compound & system & theory & remark & lowest segregation energy, referenced to a substitutional site in bulk Al (negative values favour segregation) [eV] \\
\hline
Ga at the Al/TiN coincidence phase boundary with (111) planes facing each other and Ti-terminated TiN & one impurity atom per 0.90 nm², near-coincidence match of 13:12 surface cells, in-plane rotation 16.1°, misfit accommodated by straining TiN -1.7% and -1.7% & DFT-r2SCAN & not checked against measurements; an idealized interface, with no sites tried inside the TiN & -0.31 \\